r2SCAN meta-GGA predicts that Ag2Be9S10 (P-4m2, tetragonal) has a modulus of elasticity in shear of 51 GPa and a Young's modulus of 130 GPa.
r²SCAN+rVV10 gives MgPt (Pm-3m, cubic) (NM calculation) an atomic volume of 15 A^3/atom.
r2SCAN meta-GGA predicts that calcium metaniobate (Pbcn, orthorhombic) has an electronic contribution to the dielectric constant of 4.37, a minimum optical phonon frequency at q = 0 of 59 cm⁻¹, a top of the phonon spectrum at Γ with the LO–TO correction applied of 906 cm⁻¹, a lowest IR-active phonon frequency of 108 cm⁻¹ and a birefringence Δn at zero frequency of 0.79.
an optimally tuned hybrid (PBE-based, with a spin-orbit correction) gives AgScO2 (R-3m, rhombohedral) a calculated band gap indirectness (E_dir − E_g) from the optimally tuned hybrid of 1.10 eV.
HSE06 hybrid DFT gives Na2ZnSn4Ge (Cc, monoclinic) (temperature: 300) a component of the lattice thermal conductivity tensor along c at room temperature (DFT-HSE06, BTE) of 0.85 W/mK.
rev-vdW-DF2 predicts that antimonselite (antimony selenide) has a ΔE_f of -0.3 eV per atom. Experimentally, it has a formation enthalpy of -127.6 kJ/mol (orthorhombic, 298 K).
r2SCAN meta-GGA predicts that MgNbO3 (R-3, rhombohedral) has a crystal density of 4.96 g cm⁻³, an E_compound − E_competing phases of 100 meV/atom and a cohesive energy of 6.15 eV per atom.
HSE06 hybrid DFT gives TlCuThTe3 (Pnma, orthorhombic) a ΔE_f of -0.9 eV per atom.
r2SCAN meta-GGA gives LiGa3Sb2S2 (P-4m2, tetragonal) a modulus of elasticity in shear of 28 GPa and a Young's modulus of 70 GPa.
r2SCAN meta-GGA predicts that Pt5Si3 (Pbam) has an atomic volume of 15 A^3/atom.
r²SCAN+rVV10 gives ordered LiGa1.4Al0.6SnSb (Pmm2, orthorhombic) a magnetic moment per atom of 0.0 μB per atom.
r2SCAN meta-GGA gives Sr3SnS (Pnma, orthorhombic) a calculated bandgap energy of 1.1 eV.
strained cells' levels (r²SCAN, without spin-orbit coupling) gives TaCoSi (F-43m, cubic) (temperature: 600, bands: hse06, carriers: holes, doping: 19) a DP constant for holes of 2.1 eV.
r²SCAN+rVV10 gives Li3Zr4Pt4In3Sn (R3m, rhombohedral) an atomic volume of 18 A^3/atom.
r²SCAN+rVV10 predicts that magnesium tin nitride (P-4m2, tetragonal) (temperature: 300) has a maximum directional lattice thermal conductivity at room temperature from the Boltzmann transport equation with r2SCAN of 95.00 W/mK, a Tr(κ_L)/3 of the isotopically pure material at room temperature (BTE, r2SCAN functional) of 102.43 W/mK, a four-phonon contribution to the total scattering rate of heat-carrying phonons at room temperature (BTE, r2SCAN) of 2.9 %, a cutoff MFP giving half of the total lattice thermal conductivity at room temperature by the BTE with the r2SCAN meta-GGA of 182.8 nm, a r2SCAN-BTE κ_l ∥ a at room temperature of 95.00 W/mK and a lattice thermal conductivity along the b axis at room temperature (BTE, r2SCAN) of 95.00 W/mK.
Boltzmann equation in r²SCAN+U gives Ni11O18 (C2/m, monoclinic) (temperature: 300) (remark: without scattering by spins) a κ_l,avg (300 K, phonon BTE, r2SCAN+U) of 29.13 W/mK.
r2SCAN meta-GGA gives LiLu2CH3 (P6_3/mmc, hexagonal) a modulus of elasticity in shear of 61 GPa and a Young's modulus of 143 GPa.
r²SCAN with independent particles and HSE06's gap gives LaMgZnNbN4 (I-4, tetragonal) an Abbe number of 15.7, a polarization anisotropy of the absorption onset of 0.24 eV, an ε_∞ (IPA) of 6.64, a photovoltaic efficiency limit for an absorber thickness of 500 nm of 0.6 % and an absorption coefficient at 589 nm of 0.00 per μm.
HSE06 hybrid DFT predicts that Cu3WO6 (Pa-3, cubic) has a ΔE_f of -1.3 eV per atom.
a calculation of effective masses (r²SCAN on HSE06's structure, without spin-orbit coupling) predicts that magnesium selenate (Imma, orthorhombic) has a splitting between the spin-up and spin-down conduction band minima of 0.00 eV, a vertical energy gap from the conduction band edge to the next band up of 0.92 eV, a minimum VB1–VB2 splitting over states near the VBM of 0.02 eV, a hole effective mass in the lightest direction of 0.98 m0, an energy separation between the VBM and the opposite-spin valence band edge of 0.00 eV and a splitting between the top two valence bands at the VBM of 0.07 eV.
HSE06 hybrid DFT gives ScC2O4N2H4F (P4/n) a static relative permittivity of 6.
r2SCAN meta-GGA predicts that Rb2ZrTe3 (P2_1/c, monoclinic) has a bulk modulus B_0 of 16 GPa.
r²SCAN+U predicts that Na2PbNiO4 (C2/c, monoclinic) has a modulus of elasticity in shear of 67 GPa and a Young's modulus of 168 GPa.
r2SCAN meta-GGA gives scandium monosulfide(20-21) (P-6m2, hexagonal) a surface formation energy of 0.9 J/m^2.
r2SCAN meta-GGA gives rock-salt platinum carbide a current spin polarisation (positive for majority spin) of 0.00 %, a min. plasma freq. over all directions of 8.41 eV, a free-carrier plasma frequency along the direction where it is highest of 8.41 eV, a bulk resistivity times mean free path, ρ_0λ of 6.0 10⁻¹⁶ Ω m², a ρλ figure of merit along the optimum axis of 6.0 10⁻¹⁶ Ω m² and a highest ρλ among the transport axes of 6.0 10⁻¹⁶ Ω m².
r²SCAN+U gives GaCrTeO6 (P4_2nm, tetragonal) (temperature: 300) (remark: without scattering by spins) a lattice thermal conductivity along the most conductive direction at room temperature (BTE, r2SCAN+U) of 29.94 W/mK, a directionally averaged isotopically pure lattice thermal conductivity κ_lat at room temperature from the Boltzmann transport equation with r²SCAN+U of 28.30 W/mK, a lattice thermal conductivity along the a axis at room temperature from the Boltzmann transport equation with r2SCAN+U of 26.42 W/mK, a κ_lat,b (300 K, BTE, r²SCAN+U) of 26.42 W/mK and a κ_L along c at room temperature (r2SCAN+U, phonon BTE) of 29.94 W/mK.
GGA-PBEsol predicts that NaPb2 (P-3m1) has an atomic volume of 29 A^3/atom.
r²SCAN+rVV10 gives Na9RhSi6O18 (R3c, rhombohedral) a crystal density of 3.29 g cm⁻³, an E_compound − E_competing phases of 23 meV/atom and a cohesive energy of 5.34 eV per atom.
HSE06 hybrid DFT predicts that ZrSnO3 (R-3, rhombohedral) has an atomic volume of 20 A^3/atom.
r2SCAN meta-GGA predicts that TlAlSiO4 (Pnma, orthorhombic) has a magnetic moment per atom of 0.0 μB per atom.
r²SCAN's bands fitted to HSE06's (with spin-orbit coupling) gives Sn3Te2Se (Pnma, orthorhombic) (temperature: 900, bands: hse06, carriers: holes, doping: 19) an input bandgap (HSE06+SOC) of 0.39 eV.
r2SCAN meta-GGA gives CuBe3AlO5 (R3m, rhombohedral) (temperature: 300) a maximum directional lattice thermal conductivity at room temperature from the Boltzmann transport equation with r2SCAN of 112.52 W/mK, a Tr(κ_L)/3 of the isotopically pure material at room temperature (BTE, r2SCAN functional) of 87.53 W/mK, a four-phonon contribution to the total scattering rate of heat-carrying phonons at room temperature (BTE, r2SCAN) of 4.7 %, a cutoff MFP giving half of the total lattice thermal conductivity at room temperature by the BTE with the r2SCAN meta-GGA of 49.4 nm, a r2SCAN-BTE κ_l ∥ a at room temperature of 112.52 W/mK and a lattice thermal conductivity along the b axis at room temperature (BTE, r2SCAN) of 112.52 W/mK.